DFT results

Formula  Space group  Method  Result
BaPbS2  P21/c  DFT (r2SCAN)  ρ 5.43 g/cc; energy above the convex hull of competing phases -6 meV/atom; cohesive energy (E_coh) 4.25 eV per atom
FeAl2Te  #129  DFT (r2SCAN)  ρ 4.94 g/cc; energy above the convex hull of competing phases 164 meV/atom; cohesive energy (E_coh) 3.75 eV per atom; total density of states (TDOS) at E_F 0.38 per eV per atom
zinc cobaltite  #227  r2SCAN+U  ρ 6.25 g/cc; energy above the convex hull of competing phases -47 meV/atom
CmHf6TaO16  #1  DFT (r2SCAN)  ρ 10.10 g/cc; energy above the convex hull of competing phases 43 meV/atom; cohesive energy (E_coh) 7.64 eV per atom
LaYN2  #33  DFT (r2SCAN)  ρ 5.45 g/cc; energy above the convex hull of competing phases 102 meV/atom; cohesive energy (E_coh) 6.05 eV per atom
AgSO4  Pnma  DFT (r2SCAN)  ρ 4.18 g/cc; energy above the convex hull of competing phases -14 meV/atom; cohesive energy (E_coh) 3.87 eV per atom
NbVO5  #85  DFT (r2SCAN)  ρ 4.03 g/cc; energy above the convex hull of competing phases 7 meV/atom; cohesive energy (E_coh) 6.33 eV per atom
Pd5PtSnSi2  #19  DFT (r2SCAN)  ρ 10.79 g/cc; energy above the convex hull of competing phases 45 meV/atom; cohesive energy (E_coh) 4.93 eV per atom; total density of states (TDOS) at E_F 0.18 per eV per atom
PrIrSi  #129  DFT (r2SCAN)  ρ 9.40 g/cc
Pd6PtAu2Hg9  #65  DFT (r2SCAN)  ρ 15.59 g/cc; total density of states (TDOS) at E_F 0.399 per eV per atom
Zn19Zr19NbN40  #8  DFT (r2SCAN)  ρ 6.16 g/cc; energy above the convex hull of competing phases 38 meV/atom; cohesive energy (E_coh) 5.31 eV per atom; total density of states (TDOS) at E_F 0.14 per eV per atom
SmHfTaO6  P212121  hybrid DFT (HSE06)  ρ 8.72 g/cc; energy above the convex hull of competing phases 14 meV/atom